Computed values

Calculations on Y2SiMoO8 (I-4) (+2.4% biaxial strain in the (001) plane, other dimensions held) with DFT (PBEsol) (remark: without LO-TO splitting) yield a highest Γ-point phonon frequency of 851 cm-1.